A H interstitial in zinc beryllium selenide ZnBe3Se4 in P-43m (at the allowed chemical potentials that minimize its formation energy) was studied in r2SCAN with HSE06 band edges, where its formation energy E_f of the defect with charge +1 for a Fermi level at the top of the valence band equals 0.96 eV and its formation energy E_f of the defect with charge -1 for a Fermi level at the top of the valence band equals 4.01 eV.
A (105)-oriented surface of silver indium gallium selenide Ag3InGa2Se6 in I-4 (outermost layer Ag, subsurface Se, from the bulk band edges) was studied in r2SCAN+rVV10, where its conduction band minimum below the vacuum level equals 4.93 eV.